According to r²SCAN, palladium on the ruthenium site (Pd_Ru) in lanthanum ruthenium nickel silicide La2RuNi3Si4 (#115) (substitution level 1/4) has a unit cell dimension a of 4.080 Å, a c-axis length of 9.874 Å, a doped-site bond distance d_avg, averaged over the 4 nearest neighbours of 2.454 Å and a volume change per atom of 0.351 %. According to r²SCAN, RuSbAs (100) (#14) (10.8 Å thick) has an avg. NN distance rNN of 2.479 Å, a film thickness measured between the outermost atomic centers of 9.018 Å and a minimum distance between any two atoms of 2.371 Å. According to TM, K2GeF6 (Fm-3m) (remark: doubtful: it includes the strain energy of another functional's geometry) has a formation energy from the elements of -2.83 eV atom⁻¹. Experiment gives K2GeF6 (P-3m1) a formation enthalpy of -2603 kJ/mol (298 K). At the MACE-MPA-0 (machine-learned potential) level, the Nb-Ru-Au compound NbRuAu (#63) shows an isotropic shear modulus μ (Hill approximation) of 49.77 GPa, a polycrystalline Young's modulus (Hill) of 136.6 GPa, a ν_VRH of 0.373, a longitudinal wave velocity of the polycrystalline aggregate of 4.342 km s⁻¹, a shear sound speed (polycrystalline) of 1.956 km s⁻¹ and a Debye temperature from elastic wave velocities of 257.3 K. According to Hartree-Fock, Ga4TeSe3 (Pmn21) has a theoretical widest DOS gap near the Fermi level EF of 6.951 eV and a theoretical E_LUMO − E_HOMO of 6.951 eV. At the r²SCAN level, MgHgTeSe (#6) shows a bulk elastic modulus of 43 GPa. At the BEEF-vdW level, the (110) surface plane of La-Y-Ag-Cu compound LaYAgCu (#99) (10.0 Å thick) shows a density of electronic states g(E) within roughly 0.2 eV on either side of the Fermi level of 1.024 states/eV per atom. According to SevenNet-l3i5 (machine-learned potential), the Mn-Au-Ag compound MnAu2Ag6 (#12) has a formation energy from the elements of -0.01 eV atom⁻¹. According to HSE06, the strontium iron rhodium phosphide SrFeRhP2 (#119) has a volume of 17.2 Å3/atom. At the WC level, the Ti-Au-Zn compound TiAu4Zn3 (#65) shows a density of electronic states g(E) within roughly 0.4 eV on either side of the Fermi level of 0.511 states/eV per atom. According to AM05, the (110) surface plane of Ti-Mn-Fe-Pt compound TiMnFePt (#216) (8.5 Å thick) (remark: doubtful) has an E_vac − EF of 4.26 eV. According to optB88-vdW, CaMgAgInSe4 (#82) has a formation energy from the elements of -1.00 eV atom⁻¹. According to HSE06, phosphorus on the oxygen site (P_O) (next to 2 Ta) in barium tantalum ruthenium oxide Ba2TaRuO6 (#123) (substitution level 1/24) has a density of electronic states g(E) within roughly 0.4 eV on either side of the Fermi level of 0.083 states/eV per atom, a spin polarization ratio near the Fermi energy of -92.63 %, a total spin moment per cell of 5 μB and a maximum atom-resolved spin moment of 0.833 μB. According to TM, KMo2O2Cl7 (#15) (remark: doubtful: it includes the strain energy of another functional's geometry) has a formation energy from the elements of -1.42 eV atom⁻¹. At the r2SCAN+D3(BJ) level, a neutral aluminum-on-titanium antisite (Al_Ti) (next to 1 Ag, 5 Al, 6 Cu and 4 Ti) in Ti-Ag-Cu-Al compound Ti4AgCu3Al4 (#38) (36-atom supercell) (remark: doubtful) shows a total spin moment per cell of 13.36 μB. At the r²SCAN level, ScPd5In4 (P4/mmm) shows a unit cell dimension a of 3.306 Å and a c-axis length of 16.05 Å.